DFT results

Calculations on GaHfSbO6 (space group P321) with r2SCAN+rVV10 yield a calculated minimum vertical gap between the valence and conduction bands of 4.01 eV.